We ran r²SCAN on a substitutional Pb impurity at the Si site (PbSi) in post-perovskite MgSiO₃ (1 in every 6 substituted) and found that its ΔE_sub is 7.75 eV. When Cr₈N [P4₂/mnm] is calculated with PBEsol+DMFT, the largest paramagnetic-state d-shell local moment at long times is 0.390 μ_B, the maximum equal-time d-shell moment is 2.046 μ_B and the ratio of the quasiparticle effective mass to the band mass is 1.392. We ran HSE06 on a substitutional Br impurity at the Te site (BrTe) (site 2 of 3) in ordered Mg₀.₄Cd₀.₆Se₀.₄Te₀.₆ [Cm] (1 in every 9 substituted) and found that its computed largest spacing between adjacent energy levels near the Fermi level is 1.753 eV and its computed energy of the lowest unoccupied state relative to the highest occupied state is 0.000 eV. When a (101̄0) surface slab of Li₃YAs₂ (ca. 11 Å thick, in the ordered crystal's own setting, outermost Li sites occupied by Ag) is calculated with HSEsol, the ionization potential is 5.11 eV. When Ti3Ag [P4/nmm] is calculated with SCAN+rVV10, the density of states within about 0.2 eV of the Fermi energy is 1.119 states/eV per atom. When La₉AlSn₂ [P4/mmm] is calculated with r²SCAN, the density of states within about 0.4 eV of the Fermi energy is 1.154 states/eV per atom. When a freestanding sheet of ordered In₀.₂₅Ga₀.₇₅Se₀.₈₇₅S₀.₁₂₅ [Cm] (number of layers: 1) is calculated with PBEsol+D3(BJ) (remark: doubtful), the electron affinity χ is 3.83 eV. When TaRh₄Al₅ [P4/mmm] is calculated with PBEsol, the lowest ω_opt(Γ) (< 0 if imaginary) is 71.79 cm^-1. When a neutral Au vacancy (VAu) (next to 3 Au, 4 Ca, 3 In and 1 Pd) in Ca₂PdAu₃In₂ [P3m1] (periodic cell with 32 atoms) is calculated with PBEsol, the density of states within about 0.4 eV of the Fermi energy is 0.450 states/eV per atom. We ran HSE06 on the (001) facet of Zr₂TiRh₃ [Immm] (7.3 Å slab) and found that its density of states within about 0.2 eV of the Fermi energy is 0.465 states/eV per atom. When Sn₂NiF₆ [P3̄] is calculated with HISS, the maximum local spin moment is 1.813 μ_B. When the (001) surface of Hf2Ti2N3 [C2/m] (10.1 Å film) is calculated with SevenNet-0 (machine-learned potential), the surface formation energy is 1.53 J/m².